Computed values

[r2SCAN+rVV10] Ca3Mg2Au2P4 (P-3m1, no. 164): E_f = -1.06 eV/atom
[DFT-HSE06] HgTh2N2S2 (P42/nmc): E_f = -1.55 eV/atom